Calculated properties

At the LAK on r2SCAN geometries level, an O atom (neighbours Ga at 1.83 Å (which has 4 O), In at 2.15 Å (4 O), In at 2.22 Å (6 O), In at 2.31 Å (5 O); 2.43 Å from the defect) at an O vacancy (charge +1; the missing O was bonded to 2 In, 1 Ga and 1 Zn; nearest metals In at 1.9 Å, Zn at 2.3 Å, In at 2.8 Å, Ga at 3.3 Å and Ga at 3.4 Å) in amorphous phase of InGaZnO4 (270 K/ps quench) (remark: a learned potential made the glass; it may ionize in a larger cell; this form is never the stable one in HSE06) shows a net s spin on the atom (in its PAW sphere) of 0.010 electrons and a net p spin on the atom (in its PAW sphere) of 0.071 electrons.
At the LAK on r2SCAN geometries level, a Zn atom (neighbours O at 1.96, 1.97, 1.99 and 2.01 Å; nearest metal Zn at 2.86 Å; 5.09 Å from the defect) at an O vacancy (charge +1; the missing O was bonded to 1 Ga and 3 Zn; nearest metals Ga at 1.9 Å, Zn at 2.5 Å, Zn at 2.6 Å, Zn at 2.7 Å and Ga at 3.6 Å) in amorphous Ga-Zn mixed oxide with a molar Ga-to-Zn ratio of 1:1 (remark: a learned potential made the glass; this form is never the stable one in HSE06) shows a net s spin on the atom (in its PAW sphere) of 0.002 electrons, a net p spin on the atom (in its PAW sphere) of 0.002 electrons and a net d spin on the atom (in its PAW sphere) of 0.001 electrons.
According to LAK on r2SCAN geometries, a Ga atom (neighbours O at 1.87, 1.89, 1.92, 1.94 and 2.06 Å; nearest metal Ga at 2.89 Å; 4.52 Å from the defect) at an O vacancy (charge +1; the missing O was bonded to 2 Ga; nearest metals Ga at 1.9 Å, Ga at 2.9 Å, Ga at 3.1 Å, Ga at 3.4 Å and Ga at 3.5 Å) in amorphous Ga2O3 (remark: a learned potential made the glass; this form is never the stable one in HSE06) has a net s spin on the atom (in its PAW sphere) of 0.002 electrons, a net p spin on the atom (in its PAW sphere) of 0.000 electrons and a net d spin on the atom (in its PAW sphere) of 0.001 electrons.
At the HSE06 on r2SCAN geometries level, an H atom (neighbours Zn at 1.68 Å (which has 4 O), Ga at 1.99 Å (4 O); nearest O at 2.15 and 2.41 Å) with the most spin in its sphere at interstitial H (charge 0; as H on metal; nearest metals Zn at 1.7 Å, Ga at 2.0 Å, In at 2.9 Å, In at 3.0 Å and Ga at 3.2 Å) in amorphous In-Ga-Zn-O (In:Ga:Zn = 2:1:2) (remark: a learned potential made the glass; the structure isn't a minimum in HSE06; this form is never the stable one in HSE06) shows a net s spin on the atom (in its PAW sphere) of 0.227 electrons.
At the DFT-r2SCAN level, a Zn atom (neighbours O at 1.89, 1.93, 1.94 and 2.02 Å; nearest metal Ga at 2.95 Å; 3.18 Å from the defect) at an O vacancy (charge +1; the missing O was bonded to 2 Ga and 1 Zn; nearest metals Ga at 1.4 Å, Ga at 1.7 Å, Zn at 2.6 Å, Zn at 3.1 Å and Zn at 3.2 Å) in amorphous Ga-Zn mixed oxide with a molar Ga-to-Zn ratio of 1:5 (remark: a learned potential made the glass; the structure isn't a minimum in HSE06; this form is never the stable one in HSE06) shows a net s spin on the atom (in its PAW sphere) of -0.001 electrons, a net p spin on the atom (in its PAW sphere) of -0.001 electrons and a net d spin on the atom (in its PAW sphere) of 0.001 electrons.
According to HSE06 on r2SCAN geometries, a Zn atom (neighbours O at 1.91, 1.94, 1.98 and 2.15 Å; H at 1.98 Å; nearest metal Zn at 2.82 Å; 1.98 Å from the defect) at an O vacancy holding two H (charge +1; as two H on metals; the missing O was bonded to 1 In and 3 Zn; nearest metals Zn at 2.0 Å, Zn at 2.1 Å, In at 2.2 Å, Zn at 2.8 Å and Zn at 3.3 Å) in amorphous In-Ga-Zn-O (In:Ga:Zn = 3:1:1) (remark: a learned potential made the glass; the structure isn't a minimum in HSE06; this form is never the stable one in HSE06) has a net s spin on the atom (in its PAW sphere) of -0.014 electrons, a net p spin on the atom (in its PAW sphere) of -0.005 electrons and a net d spin on the atom (in its PAW sphere) of 0.054 electrons.
At the DFT-r2SCAN level, an O atom (neighbours In at 2.08 Å (which has 4 O), In at 2.16 Å (4 O), In at 2.31 Å (7 O), In at 2.34 Å (5 O); 2.4 Å from the defect) at an O vacancy (charge +1; the missing O was bonded to 3 In; nearest metals In at 2.0 Å, In at 2.1 Å, In at 2.5 Å, In at 3.4 Å and In at 3.7 Å) in amorphous-phase In2O3 (remark: a learned potential made the glass; this form is never the stable one in HSE06) shows a net s spin on the atom (in its PAW sphere) of 0.005 electrons and a net p spin on the atom (in its PAW sphere) of 0.060 electrons.
According to DFT-r2SCAN, a Zn atom (neighbours O at 1.93, 1.98, 2.09 and 2.25 Å; nearest metal Zn at 2.87 Å; 1.9 Å from the defect) at an O vacancy (charge +1; the missing O was bonded to 1 In and 2 Zn; nearest metals Zn at 1.9 Å, In at 2.0 Å, Zn at 2.4 Å, Zn at 2.8 Å and In at 3.4 Å) in amorphous In-Ga-Zn-O (In:Ga:Zn = 1:1:2) (remark: a learned potential made the glass; this form is never the stable one in HSE06) has a net s spin on the atom (in its PAW sphere) of 0.014 electrons, a net p spin on the atom (in its PAW sphere) of 0.020 electrons and a net d spin on the atom (in its PAW sphere) of 0.015 electrons.